DFT results

Calculations on LHO pyrochlore with r²SCAN+D4 (remark: the highest polar mode's) yield a TO phonon at Γ of 500 cm⁻¹.
Calculations on 3C-carborundum with HSE06 yield a TO phonon at Γ of 810 cm⁻¹. In experiments on it, the zone-centre TO phonon is 795 cm⁻¹ (cubic, CVD material with residual strain, Raman spectroscopy).
Calculations on normal spinel zinc iron oxide with r²SCAN+D4 (remark: the highest polar mode's) yield a TO phonon at Γ of 492 cm⁻¹.
Calculations on carbon (No. 227) with PET-OMat, harmonic, on a structure that the potential relaxed and DFT didn't yield a TO phonon at Γ of 1245 cm⁻¹ and a LO phonon at Γ of 1245 cm⁻¹. As measured, it has a zone-centre TO phonon of 1332.3 cm⁻¹ (diamond, unstressed, approximate value, Raman) and a zone-centre LO phonon of 1331 cm⁻¹ (diamond, degenerate with TO, Raman).
With r²SCAN+rVV10, we obtain for rock-salt SrSe (Fm-3m) a TO phonon at Γ of 140 cm⁻¹. In experiments on SrSe (Fm-3m), the zone-centre TO phonon is 141 cm⁻¹.
Calculations on rubidium chlorate (No. 160) with HSE06 (remark: the highest polar mode's) yield a TO phonon at Γ of 1002 cm⁻¹.
Calculations on indium(II) telluride (No. 225) with LDA yield a TO phonon at Γ of 92.9 cm⁻¹.
Calculations on rock-salt RbI (Fm-3m) with PBE0 yield a TO phonon at Γ of 67.5 cm⁻¹. Experimentally, RbI (Fm-3m) has a zone-centre TO phonon of 75 cm⁻¹ (infrared reflectivity oscillator fit).
Calculations on cadmium monoxide (No. 225) with RPBE yield a TO phonon at Γ of 207 cm⁻¹. Experimentally, CdO (Fm-3m) has a zone-centre TO phonon of 262 cm⁻¹.
Calculations on B1 manganous oxide with revTPSS (remark: the mean of the levels into which its lower symmetry splits it) yield a TO phonon at Γ of 205 cm⁻¹. In experiments on it, the zone-centre TO phonon is 262 cm⁻¹ (infrared reflectivity oscillator fit).
Calculations on caesium hexafluorohafnate (No. 164) with r2SCAN (remark: the highest polar mode's) yield a TO phonon at Γ of 478 cm⁻¹.
With r²SCANh, we obtain for sulvanite Cu3VS4 (P-43m) (remark: the highest polar mode's) a TO phonon at Γ of 461 cm⁻¹.
With r²SCAN+D4, we obtain for Bi2Mo2O9 (P21/c) (remark: the highest polar mode's) a TO phonon at Γ of 923 cm⁻¹.
With optB86b-vdW, we obtain for δ-titanium(III) nitride a TO phonon at Γ of 528 cm⁻¹.
With optB88-vdW, we obtain for rock-salt barium monoselenide (No. 225) a TO phonon at Γ of 108 cm⁻¹. When BaSe (Fm-3m) is measured, the zone-centre TO phonon is 100 cm⁻¹.
Calculations on zircon-type holmium(III) phosphate with PBE0 (remark: the highest polar mode's) yield a TO phonon at Γ of 1077 cm⁻¹.
With r²SCAN0, we obtain for rock-salt argentous fluoride (No. 225) a TO phonon at Γ of 187 cm⁻¹. Experimentally, it has a zone-centre TO phonon of 5.1 THz (NaCl structure).
Calculations on cubic strontium dichloride with BEEF-vdW yield a TO phonon at Γ of 122 cm⁻¹. When it is measured, the zone-centre TO phonon is 147 cm⁻¹ (fluorite).
Calculations on parascandolaite (potassium trifluoromagnesate) with HSE06+D3 (remark: the highest polar mode's) yield a TO phonon at Γ of 483 cm⁻¹.
Calculations on carobbiite (potassium fluoride) with r²SCANh yield a TO phonon at Γ of 195 cm⁻¹. In the lab, it shows a zone-centre TO phonon of 190 cm⁻¹ (cubic).
Calculations on chalcopyrite cadmium silicon diphosphide with r²SCANh (remark: the highest polar mode's) yield a TO phonon at Γ of 486 cm⁻¹.
With LDA, we obtain for rutile zinc(II) fluoride (No. 136) (remark: the highest polar mode's) a TO phonon at Γ of 407 cm⁻¹.
With PBEsol, we obtain for rock-salt europium monoselenide (No. 225) a TO phonon at Γ of 150 cm⁻¹. Experiment gives it a zone-centre TO phonon of 134 cm⁻¹ (cubic, 2 K, IR measurement).
Calculations on zinc-blende ZnSe (No. 216) with BEEF-vdW yield a TO phonon at Γ of 188 cm⁻¹. Measurements on it find a zone-centre TO phonon of 215 cm⁻¹ (infrared absorption maximum).